DFT results

InN$_3$Sc$_2$ in P$\bar{3}$m1, trigonal, (10$\bar{1}$0) slab, 5.6 Å thick layer by DFT (r2SCAN) → surface formation energy 3.02 J/m²
TaNbC in P3m1, (11-20) surface, 6.3 Å film by DFT (PBE) → surface formation energy 3.32 J/m²
FeNiGeSi in P21, (100) surface, 9.1 Å film by DFT (PBE) (remark: doubtful) → surface formation energy 1.18 J/m²
Ruddlesden-Popper Ba$_2$O$_4$Zr in I4/mmm, tetragonal, (001) slab, 20.2 Å thick layer by vdW-DF-cx (remark: doubtful: it includes the strain energy of another functional's geometry) → surface formation energy 0.78 J/m²
AsGa$_4$P$_2$Sb in R3m, rhombohedral, (11$\bar{2}$0) slab, 10.2 Å thick layer by PBE+D3 (remark: doubtful: it includes the strain energy of another functional's geometry) → surface formation energy 0.69 J/m²
HfN$_4$Nb$_3$ in Imm2, orthorhombic, (100) slab, 4.5 Å thick layer by DFT (PBE) → surface formation energy 2.38 J/m²
HfN$_2$Nb in Pmmn, orthorhombic, (001) slab, 15.8 Å thick layer by PET-OMAD-S (machine-learned potential) → surface formation energy 2.01 J/m²
CuGe$_2$SrZn in I$\bar{4}$m2, tetragonal, (100) slab, 4.2 Å thick layer by PET-OMat-S (machine-learned potential) → surface formation energy 0.77 J/m²
Ni$_2$Sb$_2$SrTi in R3m, rhombohedral, (11$\bar{2}$0) slab, 4.3 Å thick layer by DFT (PBE) → surface formation energy 0.97 J/m²
hexagonal La2O3 in P-3m1, (0001) surface, 12.1 Å film by PBE+D3 (remark: doubtful: it includes the strain energy of another functional's geometry) → surface formation energy 0.91 J/m²
AgH$_3$Li in R3c, rhombohedral, (11$\bar{2}$0) slab, 7.5 Å thick layer by DFT (PBE) → surface formation energy 0.22 J/m²
D019 Co$_3$W in P6$_3$/mmc, hexagonal, (0001) slab, 8.2 Å thick layer by DFT (PBE) → surface formation energy 2.74 J/m²
NiNbO4 in P2/c, (001) surface, 5.0 Å film by DFT (r2SCAN) → surface formation energy 1.12 J/m²
Al$_3$As$_5$Ga$_2$ in R3m, rhombohedral, (11$\bar{2}$0) slab, 8.1 Å thick layer by DFT (PBEsol) (remark: doubtful: it includes the strain energy of another functional's geometry) → surface formation energy 0.79 J/m²
MnP-type NiSi in Pnma, (100) surface, 7.8 Å film by revPBE (remark: doubtful: it includes the strain energy of another functional's geometry) → surface formation energy 2.05 J/m²
L11 CuNi, (11$\bar{2}$0) slab, 7.5 Å thick layer by MEAM (force field) → surface formation energy 1.65 J/m²